Computed values

According to r2SCAN meta-GGA, Gd3Pt2Si4 (gadolinium platinum silicide) (space group C2/m, no. 12) has a net moment of 0.00 μB per atom. At the r²SCAN+rVV10 level, KZnPuTe3 (potassium zinc plutonium telluride) (space group Cmcm, no. 63) shows a net moment of 0.83 μB per atom. According to r²SCAN+rVV10, NaEu4S5 (space group I4/m) has a net moment of 2.70 μB per atom. At the r2SCAN meta-GGA level, Li2AgIrF8 (lithium silver iridium fluoride) (space group Cmmm, no. 65) shows a net moment of 0.00 μB per atom. At the r²SCAN+U level, ZnNiGaO4 (zinc nickel gallium oxide) (space group C2/c, no. 15) shows a net moment of 0.00 μB per atom. According to r2SCAN meta-GGA, Cs2AgPdO4 (cesium silver palladium oxide) (space group Amm2, no. 38) has a net moment of 0.12 μB per atom. According to r2SCAN meta-GGA, intermetallic V2Fe (space group P-3m1, no. 164) has a net moment of 0.20 μB per atom. According to r²SCAN+U, MgMnF6 (space group R-3) has a net moment of 0.38 μB per atom.